We ran r²SCAN on amorphous Si53Zr24Ca16B7 oxide (remark: a learned potential made the glass) and found that its DC dielectric constant is 8.40.
When melt-quenched amorphous Se-Ge-Sb-As (27 at.% Ge, 20 at.% Sb and 13 at.% As, balance Se) is calculated with r²SCAN (remark: a learned potential made the glass), the DC dielectric constant is 19.5.
When amorphous Ta81Ge14Ti5 oxide is calculated with r²SCAN (remark: a learned potential made the glass), the DC dielectric constant is 16.1.
When melt-quenched amorphous hafnium scandium oxide (Hf₀.₅₁Sc₀.₄₉O₁.₇₅₅) is calculated with r²SCAN (remark: a learned potential made the glass), the DC dielectric constant is 19.4.
We ran r²SCAN on amorphous Sb48As10Te27Se15 (remark: a learned potential made the glass) and found that its DC dielectric constant is 38.5.
When melt-quenched amorphous SiCaBON (30.4 at.% Si, 7.2 at.% Ca, 4.6 at.% B, 23.7 at.% O and 34.1 at.% N) is calculated with r²SCAN (remark: a learned potential made the glass), the DC dielectric constant is 8.20.
We ran r²SCAN on melt-quenched amorphous zirconium lanthanum yttrium oxide (Zr₀.₆₂La₀.₂Y₀.₁₈O₁.₈₁) (remark: a learned potential made the glass) and found that its DC dielectric constant is 23.9.
When melt-quenched amorphous Se-S-As (27 at.% S and 6 at.% As, balance Se) is calculated with r²SCAN (remark: a learned potential made the glass), the DC dielectric constant is 7.73.
When amorphous Ge32Se58Te10 is calculated with r²SCAN (remark: a learned potential made the glass), the DC dielectric constant is 9.95.
When melt-quenched amorphous zirconium aluminum hafnium oxide (Zr₀.₆₈Al₀.₁₇Hf₀.₁₅O₁.₉₁₅) is calculated with r²SCAN (remark: a learned potential made the glass), the DC dielectric constant is 20.6.
When amorphous Zn53In27Si20 oxide is calculated with r²SCAN (remark: a learned potential made the glass), the DC dielectric constant is 11.6.
We ran r²SCAN on melt-quenched amorphous hafnium silicon tantalum oxide (Hf₀.₅₄Si₀.₃₁Ta₀.₁₅O₂.₀₇₅) (remark: a learned potential made the glass) and found that its DC dielectric constant is 11.7.
We ran r²SCAN on melt-quenched amorphous zirconium hafnium barium oxide (Zr₀.₆₇Hf₀.₁₇Ba₀.₁₆O₁.₈₄) (remark: a learned potential made the glass) and found that its DC dielectric constant is 20.5.
We ran r²SCAN on melt-quenched amorphous Si₃N (mass density 2.448 g cm⁻³) (remark: a learned potential made the glass) and found that its DC dielectric constant is 13.2.
When melt-quenched amorphous hafnium aluminum zirconium oxide (Hf₀.₅₂Al₀.₃₂Zr₀.₁₆O₁.₈₄) is calculated with r²SCAN (remark: a learned potential made the glass), the DC dielectric constant is 15.7.
When melt-quenched amorphous hafnium germanium aluminum oxide (Hf₀.₄₉Ge₀.₃₆Al₀.₁₅O₁.₉₂₅) is calculated with r²SCAN (remark: a learned potential made the glass), the DC dielectric constant is 12.7.
We ran r²SCAN on amorphous Si51Y37P12 oxide (remark: a learned potential made the glass) and found that its DC dielectric constant is 8.28.
When melt-quenched amorphous zirconium hafnium titanium tantalum oxide (Zr₀.₄₂Hf₀.₂₅Ti₀.₂₅Ta₀.₀₈O₂.₀₄) is calculated with r²SCAN (remark: a learned potential made the glass), the DC dielectric constant is 21.0.
We ran r²SCAN on melt-quenched amorphous IGTO (Ga:Sn:In = 40:33:27) (remark: a learned potential made the glass) and found that its DC dielectric constant is 13.4.
When amorphous Ge20In20Te60 is calculated with r²SCAN (remark: a learned potential made the glass), the DC dielectric constant is 25.5.
When melt-quenched amorphous hafnium zirconium aluminum silicon oxide (Hf₀.₆₈Zr₀.₁₇Al₀.₁Si₀.₀₅O₁.₉₅) is calculated with r²SCAN (remark: a learned potential made the glass), the DC dielectric constant is 18.5.
We ran r²SCAN on melt-quenched amorphous aluminum boron silicon oxide (Al₀.₇₃B₀.₂₂Si₀.₀₅O₁.₅₂₅) (remark: a learned potential made the glass) and found that its DC dielectric constant is 7.44.
We ran r²SCAN on amorphous In56Sn24Zn20 oxide (remark: a learned potential made the glass) and found that its DC dielectric constant is 15.9.
We ran r²SCAN on amorphous Al50Hf50 oxynitride with 35% N (remark: a learned potential made the glass) and found that its DC dielectric constant is 17.8.
We ran r²SCAN on melt-quenched amorphous Te-Si-Se-S (27 at.% Si, 26 at.% Se and 10 at.% S, balance Te) (remark: a learned potential made the glass) and found that its DC dielectric constant is 8.17.
We ran r²SCAN on amorphous Sn57Mg24In11Ga8 oxide (remark: a learned potential made the glass) and found that its DC dielectric constant is 14.5.
We ran r²SCAN on melt-quenched amorphous IGTO (Sn:Ga:In = 48:35:17) (remark: a learned potential made the glass) and found that its DC dielectric constant is 14.0.
We ran r²SCAN on melt-quenched amorphous AlLaON (27.3 at.% Al, 16 at.% La, 40.3 at.% O and 16.4 at.% N) (remark: a learned potential made the glass) and found that its DC dielectric constant is 17.1.
We ran r²SCAN on amorphous Si58Ca42 oxide (remark: a learned potential made the glass) and found that its DC dielectric constant is 7.75.
When melt-quenched amorphous zirconium tantalum hafnium strontium oxide (Zr₀.₅₃Ta₀.₂₇Hf₀.₁₄Sr₀.₀₆O₂.₀₇₅) is calculated with r²SCAN (remark: a learned potential made the glass), the DC dielectric constant is 21.3.
When melt-quenched amorphous SiAlON (21.3 at.% Si, 18.9 at.% Al, 37.7 at.% O and 22.1 at.% N) is calculated with r²SCAN (remark: a learned potential made the glass), the DC dielectric constant is 8.15.
When melt-quenched amorphous silicon magnesium zirconium oxide (Si₀.₆₆Mg₀.₁₉Zr₀.₁₅O₁.₈₁) is calculated with r²SCAN (remark: a learned potential made the glass), the DC dielectric constant is 6.71.